compound & symmetry & case & method & remark & result \\
\hline
Si(111) surface with each topmost Si atom bonded to one H atom & - & etch step (*Si)GeI3 + H2O(g) → *SiH + GeI3(OH)(g) (H2O breaking the last Ge-Si back bond), 1.15 nm² slab model & HSE06-D3(BJ)//r2SCAN+rVV10 & r2SCAN+rVV10 missed its lab check on barriers; a lower path may exist; a structure isn't fully relaxed; its electronic state is in doubt & barrier height ΔE‡ above the adsorbed pre-reaction complex 2.50 eV; E$_{TS}$ (relative to separated reactants) 2.26 eV; energy barrier for the back reaction from the adsorbed product complex 1.84 eV; overall energy barrier (largest increase from any state to a subsequent one, including desorption) 2.50 eV \\
amorphous multicomponent oxide with In, Ga and Zn cations in a mole ratio of 2:1:3 & - & Zn atom (neighbours O at 1.97, 2.02 and 2.04 Å; H at 1.70 Å; nearest metal Zn at 2.99 Å; 1.7 Å from the defect) at two interstitial H from a split H2 (charge 0; as one H on metal and a hydroxyl; the metals nearest to either H are Zn at 1.7 Å, Zn at 1.8 Å, Zn at 2.2 Å, In at 2.6 Å and In at 2.8 Å) & HSE06 ΔSCF on r2SCAN geometries & not checked against measurements; a learned potential made the glass & Zn 2p BE shift vs. mean Zn BE of the defect-free film 0.15 eV \\
amorphous multicomponent oxide with In, Ga and Zn cations in a mole ratio of 3:2:1 & - & O atom (bonded to 1 In, 1 Ga and 1 Zn; 3.55 Å from the defect) at interstitial H (charge -1; as a hydroxyl; nearest metals Ga at 2.3 Å, Ga at 2.6 Å, Zn at 2.6 Å, Ga at 2.7 Å and In at 2.9 Å) & r²SCAN & not checked against measurements; a learned potential made the glass; it may ionize in a larger cell; metals trap two of the electrons, and in HSE06 such forms are almost never as stable as charge +1; without the cell's charged background, about 0.2 eV higher per unit of positive charge; with the core hole its sign may differ & initial-state chemical shift of the O 1s binding energy from its mean in the defect-free film 0.59 eV; O 1s binding energy shift without final-state effects, relative to the same atom in the absence of the defect 0.11 eV \\
Al$_{6}$Re & Cmcm & oxygen–vacancy complex ($\mathrm{O_{i}}$–$\mathrm{V_{Al}}$), Al(8f) vacancy & r2SCAN + defect scattering theory & not checked against measurements; only the initial slope, as a whole at.% may add far less; only metastable, as the same atoms are lower as a pair & Tr(Δρ$_{0}$)/(3c) (c → 0) 65.8 μΩ cm per at.%; Δρ$_{0}$,a/c in the dilute limit 96.8 μΩ cm per at.%; specific residual resistivity along the b axis (dilute limit) 49.9 μΩ cm per at.%; out-of-plane (c-axis) residual resistivity per at.%, dilute limit 50.8 μΩ cm per at.% \\
amorphous Ga$_{2}$O$_{3}$ & - & Ga atom (bonded to 4 O; 3.90 Å from the defect) at an O vacancy (charge +2; the missing O was bonded to 3 Ga; nearest metals Ga at 1.6 Å, Ga at 2.0 Å, Ga at 2.1 Å, Ga at 3.6 Å and Ga at 3.6 Å) & HSE06 on r2SCAN geometries & such values missed their lab check; a learned potential made the glass; includes a lasting rearrangement of the glass; the sign means little, as η is near 1 & nuclear quadrupole coupling constant C_Q of ⁷¹Ga 10.0 MHz \\
diamond-cubic Ge & Fd-3m & Ga on Ge's site next to interstitial H, at the measured lattice, charge 0, Cs but nearly C3v symmetry & r²SCAN & - & length of the H–Ge bond at the defect center in a supercell of 64 lattice sites with single-k-point sampling 1.579 Å; net integrated spin magnetization 0 μB \\
gas-phase dissociative ionization e⁻ + Ge(OH)(Me-amd) → Ge(Me-amd) + OH⁺ + 2 e⁻ & - & Me-amd: N,N'-dimethylacetamidinato & CCSD(T)//ωB97X-D3(BJ) & not checked against measurements & thermochemical onset at 0 K 17.10 eV \\
amorphous Ga-Zn mixed oxide with a molar Ga-to-Zn ratio of 2:1 & - & O atom (bonded to 3 Ga; 3.43 Å from the defect) at an O vacancy holding one H (charge +1; as H on metal; the missing O was bonded to 2 Ga and 2 Zn; nearest metals Zn at 1.9 Å, Ga at 1.9 Å, Zn at 2.4 Å, Ga at 2.4 Å and Zn at 3.4 Å) & r²SCAN & such values missed their lab check; a learned potential made the glass & NQCC C_Q for ¹⁷O 4.41 MHz; EFG asymmetry parameter η 0.36 \\
clean amorphous Al$_{2}$O$_{3}$ surface & - & surface Al atom (bonded to 3 O, and to Cl of the adsorbate; 0.1 Å below the adsorbate-free surface's top heavy atom) beside intact adsorbed TiCl4, adsorption density 0.90 nm⁻² & PBEsol ΔSCF on r2SCAN+rVV10 geometries & its lab check passed, but had no case like this; one small patch, and a learned potential made the glass; its calibration, in a metal, may not carry over; at best metastable, as a reacted form is lower & Al 2p3/2 BE (vs. E$_{vac}$ of the adsorbate-free surface, one-point calibration to experiment) 79.83 eV \\
(100)-oriented Si$_{0.5}$Ge$_{0.5}$ (2×1 surface reconstruction, termination of 1 H/dimer atom) & - & recoil ejection of GeH from the surface, COM kick to GeH along the outward normal, E$_{recoil}$ = 9.832 eV, 3 Ge-Si bonds to slab, group's Ge at depth 1.49 Å from topmost atom, A$_{cell}$ = 1.22 nm², T = 0 K, one run & r2SCAN molecular dynamics & - & peak force opposing GeH ejection 4.39 eV/Å; GeH height relative to its initial position at maximum force 1.20 Å; polar emission angle of GeH on clearing the surface 54 °; E$_{∥}$ of GeH as it clears the surface 0.81 eV; kinetic energy of the GeH group about its centre of mass as it comes free 0.47 eV; kinetic energy of the substrate when the GeH group clears the surface 0.93 eV \\
clean monoclinic HfO$_{2}$(-111) surface & - & O atom (bonded to C, and to Hf of the surface; O-C 1.27 Å, O-surface Hf 2.20 Å) of intact adsorbed dicobalt hexacarbonyl tert-butylacetylene, adsorption density 0.76 nm⁻² & r2SCAN+rVV10 & at best metastable, as a reacted form is lower & perpendicular height above the outermost heavy atom of the adsorbate-free substrate 1.3 Å \\
InAs & F-43m & cleavage on the (111) plane, cut between atomic planes 2.65 Å apart, with In outermost on one side and As on the other & PBEsol on rescaled r2SCAN geometries & not checked against measurements & ideal cleavage strength (rigid separation, estimated at the opening where the r2SCAN stress peaks) 12.6 GPa \\
interstitial Ti in fluorinated silica glass (SiOF) containing 7% F & - & charge state q = +3, lowest-energy site per supercell, averaged over supercells & r²SCAN & the glass is a bond-switching model & Bader charge on the Ti atom 2.06 e; total spin moment of the cell 1 μB \\
Ga dangling bond with As, As, O back bonds plus an extra S, near the interface of Al$_{2}$O$_{3}$ and cation-terminated In$_{0.5}$Ga$_{0.5}$As(001) & - & d = 0.4 Å into In$_{0.5}$Ga$_{0.5}$As, measured from interface 1 (Al$_{2}$O$_{3}$ on the upper, cation-terminated (001) face of In$_{0.5}$Ga$_{0.5}$As) & TASK & one site in one model; a metastable level in HSE06; a lower structure may be missing; the passivant also bonds to other atoms; the same calculation in HSE06 missed its lab check & thermodynamic charge-state transition energy (+1/0) from the valence band top of In$_{0.5}$Ga$_{0.5}$As 0.59 eV \\
amorphous In-Ga mixed oxide with a molar In-to-Ga ratio of 1:2 & - & Ga atom (bonded to 4 O; to 5 O without the defect; 2.82 Å from the defect) at interstitial H (charge -1; as H on metal; nearest metals Ga at 1.6 Å, In at 2.1 Å, Ga at 2.8 Å, Ga at 2.8 Å and Ga at 2.8 Å) & HSE06 on r2SCAN geometries & such values missed their lab check; a learned potential made the glass; usually not the lowest form at this charge & nuclear quadrupole coupling constant C_Q of ⁷¹Ga 20.1 MHz \\
reaction SiH3CH3* → CH3* + SiH3* on Ru/Si-terminated CsCl-type RuSi(110) precovered with 6.2 CO per nm² & - & lateral cell area: 0.97 nm² & rev-vdW-DF2 & this method missed its lab check on clean surfaces' barriers; it may split as it lands; the surface itself rearranges & E$_{TS}$ − E$_{IS}$, with the adsorbed reactant as initial state 1.54 eV \\
gaseous SbCl2(NHMe2) & - & name: dichloro(dimethylamine)antimony & ωB97M-V//ωB97X-D3(BJ) & not checked against measurements & IP_ad 6.07 eV \\
wurtzite AlN & P6$_{3}$mc & calcium–germanium complex ($\mathrm{Ca_{Al}}$–$\mathrm{Ge_{Al}}$), defect charge +1, electron spin 1/2, point symmetry ~C1 & HSE & - & net spin magnetization summed over all Al sites 0.00 electrons; net spin magnetization summed over all Ca sites 0.05 electrons; net spin magnetization summed over all Ge sites 0.00 electrons; net spin magnetization summed over all N sites 0.95 electrons \\
amorphous In2O3 & - & one He atom, at one cell's lowest site, centred 2.28 Å from the nearest atom of the undisturbed glass, closest contact He to In 2.36 Å & PBE0-D3(BJ) on r2SCAN+rVV10 geometries & not checked against measurements; a learned potential made the glass & solution energy E$_{sol}$ (gas-phase reference, negative = bound) 0.45 eV \\
thermally activated (plasma-free) ALD of Mo$_{5}$Si$_{3}$ on Mo$_{5}$Si$_{3}$(110) with Si termination, half-cycles in the order MoF$_{5}$, Si$_{3}$H$_{8}$ & - & doses: 10 Pa for 2 s then 100 Pa for 10 s, with 5 s purges & a mean-field microkinetic model on rev-vdW-DF2 (worse than guessing on published processes) & this model missed its lab check; growth from the precursor alone may be false; some by-products' volatility is assumed; saturation is unsure, as dense layers rebuild the surface; no growth of Mo5Si3; that may be false, as this functional puts deposition too far uphill; the outcome rests on a by-product's vapour pressure, which is very unsure & net growth per cycle (GPC) of Mo at 100 °C 0.00 atoms/nm²; net growth per cycle (GPC) of Si at 100 °C 0.00 atoms/nm² \\
rutile GeO$_{2}$ & - & gallium–silicon complex ($\mathrm{Ga_{Ge}}$–$\mathrm{Si_{Ge}}$), charge 0, spin 1/2, about Cs symmetry, nucleus: Ge with 6 O at 1.88 to 1.93 Å, 4.29 Å from the atom with the most spin & r2SCAN on HSE06 geometries & the isotropic part lacks core polarization & isotropic ⁷³Ge hyperfine constant 1.51 MHz; ⁷³Ge dipolar hyperfine constant T (A∥ = a$_{iso}$ + 2T) 0.02 MHz \\
added carbon atom in amorphous Ti$_{35}$Si$_{22}$N$_{43}$ & - & one cell, most stable site, distances to neighboring Si atoms 1.85, 1.85, 1.86 and 1.88 Å, without ZPE correction & r²SCAN & not checked against measurements; a most stable site has a host atom moved to another place, and a lower one may have been missed; a learned potential made the glass & solution energy at the most stable site per atom, relative to diamond -0.15 eV \\
amorphous multicomponent oxide with In, Ga and Zn cations in a mole ratio of 1:1:4 & - & Zn atom (bonded to 4 O; 2.64 Å from the defect) at interstitial H (charge -1; as a hydroxyl; nearest metals Zn at 2.4 Å, Ga at 2.6 Å, Zn at 2.6 Å, Ga at 2.7 Å and Zn at 2.8 Å) & r²SCAN & not checked against measurements; a learned potential made the glass; the structure isn't a minimum in HSE06; it may ionize in a larger cell; metals trap two of the electrons, and in HSE06 such forms are almost never as stable as charge +1; includes a lasting rearrangement of the glass; without the cell's charged background, about 0.2 eV higher per unit of positive charge; with the core hole its sign may differ & initial-state chemical shift of the Zn 1s binding energy from its mean in the defect-free film 0.20 eV; Zn 1s binding energy shift without final-state effects, relative to the same atom in the absence of the defect 0.67 eV \\
β-phase Si$_{3}$N$_{4}$ (0001) surface with areal densities of 6.0 NH$_{2}$/nm² and 6.0 NH/nm² & - & band of the C-C stretch of CH2 bonded to C and Si (mixed with the rock of CH3 bonded to C; the higher in wavenumber of 2 such; one mode per cell) at the reacting site after the step N-H* + Si(nPr)Cl3 → N-Si(nPr)Cl2* + HCl, A$_{cell}$ = 1.5 nm² & r2SCAN+rVV10 & the product may have lower forms & average bond length for the stretching mode 1.529 Å; Cartesian force constant of the bonded pair projected onto the bond axis 17.2 eV/Å²; portion of the band attributable to the stated motion 50 % \\